Simulation summary

Compound & System & Theory & Remark & Result \\
\hline
low-density amorphous structure of InGaZnO$_{4}$ at 4.75 grams per cubic centimetre & O atom (bonded to 2 Ga and 2 Zn at 1.89 to 2.08 Å), defect-free, quenched sample 7 & HSE06 on r2SCAN geometries & such values missed their lab check; a learned potential made the glass & ¹⁷O quadrupole coupling C_Q (eQV_zz/h) -3.09 MHz \\
In-Ga-O in the amorphous phase (In:Ga at. ratio 3:1) & O atom (bonded to 3 In and 1 Ga at 1.91 to 2.36 Å), defect-free, quenched sample 1 & r2SCAN with semicore states & such values missed their lab check; a learned potential made the glass & ¹⁷O quadrupole coupling C_Q (eQV_zz/h) 3.61 MHz \\
In-Zn-O in the amorphous phase (In:Zn at. ratio 5:1) & O atom (bonded to 3 In; 2.01 Å from the defect) at interstitial H (charge +1; as a hydroxyl; nearest metals In at 2.4 Å, In at 2.5 Å, In at 2.6 Å, In at 2.8 Å and In at 3.3 Å) & LAK on r2SCAN geometries & such values missed their lab check; a learned potential made the glass & ¹⁷O quadrupole coupling C_Q (eQV_zz/h) -1.92 MHz \\
Ga-Zn-O in the amorphous phase (Ga:Zn at. ratio 2:1) & O atom (bonded to 2 Ga and 1 Zn at 1.79 to 1.96 Å), defect-free, quenched sample 1 & HSE06 on r2SCAN geometries & such values missed their lab check; a learned potential made the glass & ¹⁷O quadrupole coupling C_Q (eQV_zz/h) 6.01 MHz \\
amorphous In-Ga-Zn-O (In:Ga:Zn = 1:3:2) & O atom (neighbours Ga at 1.81 Å (which has 4 O), Ga at 1.82 Å (4 O), Zn at 2.30 Å (5 O); 2.85 Å from the defect) at interstitial H (charge -1; as H on metal; nearest metals Zn at 1.7 Å, Zn at 2.1 Å, Ga at 2.5 Å, In at 3.2 Å and Zn at 3.4 Å) & HSE06 on r2SCAN geometries & such values missed their lab check; a learned potential made the glass; usually not the lowest form at this charge & ¹⁷O quadrupole coupling C_Q (eQV_zz/h) 4.58 MHz; asymmetry η$_{Q}$ of the quadrupole coupling tensor 0.88 \\
amorphous In-Ga-Zn oxide (In:Ga:Zn = 10:1:1) & O atom (bonded to 4 In at 2.15 to 2.32 Å), defect-free, quenched sample 4 & HSE06 on r2SCAN geometries & such values missed their lab check; a learned potential made the glass & ¹⁷O quadrupole coupling C_Q (eQV_zz/h) 4.89 MHz \\
amorphous In-Ga-Zn-O (In:Ga:Zn = 3:1:2) & O atom (bonded to 2 In, 1 Ga and 1 Zn; 3.14 Å from the defect) at an O vacancy holding one H (charge +1; as H on metal; the missing O was bonded to 2 In and 1 Ga; nearest metals In at 2.0 Å, In at 2.4 Å, Ga at 2.4 Å, Ga at 3.2 Å and Zn at 3.5 Å) & LAK on r2SCAN geometries & such values missed their lab check; a learned potential made the glass; the sign means little, as η is near 1 & ¹⁷O quadrupole coupling C_Q (eQV_zz/h) -1.79 MHz \\
amorphous In-Ga-Zn-O (In:Ga:Zn = 1:1:2) & O atom (bonded to 1 Ga and 3 Zn at 1.89 to 2.07 Å), defect-free, quenched sample 1 & LAK on r2SCAN geometries & such values missed their lab check; a learned potential made the glass & ¹⁷O quadrupole coupling C_Q (eQV_zz/h) -2.94 MHz \\
amorphous In$_{2}$O$_{3}$ & O atom (bonded to 4 In at 2.05 to 2.42 Å), defect-free, quenched sample 1 & LAK on r2SCAN geometries & such values missed their lab check; a learned potential made the glass & ¹⁷O quadrupole coupling C_Q (eQV_zz/h) 1.43 MHz \\
amorphous Ga$_{2}$O$_{3}$ & O atom (bonded to 3 Ga at 1.84 to 1.90 Å) (the higher in coupling of 2 such), defect-free, quenched sample 1 & r2SCAN with semicore states & such values missed their lab check; a learned potential made the glass & ¹⁷O quadrupole coupling C_Q (eQV_zz/h) 5.37 MHz \\
amorphous In-Ga-Zn-O (In:Ga:Zn = 5:1:6) & O atom (bonded to 2 In and 2 Zn at 1.99 to 2.15 Å) (the higher in coupling of 2 such), defect-free, quenched sample 2 & r2SCAN & such values missed their lab check; a learned potential made the glass & ¹⁷O quadrupole coupling C_Q (eQV_zz/h) -2.34 MHz; asymmetry η$_{Q}$ of the quadrupole coupling tensor 0.46 \\